r²SCAN run on Sr2MnN3 (P-1, #2) finished: single-crystal elastic constant C44 = 64.6 GPa, single-crystal elastic constant C55 = 44.1 GPa, single-crystal elastic constant C66 = 33.3 GPa, single-crystal elastic constant C14 = 2.0 GPa, single-crystal elastic constant C15 = 0.2 GPa, single-crystal elastic constant C16 = -3.6 GPa
r²SCAN run on i-MAX Y2W4Al3C3 finished: cell volume per atom = 15.0 Å3/atom
r²SCAN run on Sr3Ni4In2 (C2/m, #12) finished: ε′(633 nm) = -3.9, ε2 at 633 nm = 13
r²SCAN run on CsTlBe2F8 (C2/m, #12) finished: m*_DOS (electrons) = 1.6 m_0, Nc at 300 K = 5.1e+19 cm⁻³, CB1–CB2 separation = 4.37 eV, effective mass of holes = 16 m_0, density-of-states mass md* for holes = 23 m_0, 300 K effective density of valence-band states NV = 2.7e+21 cm⁻³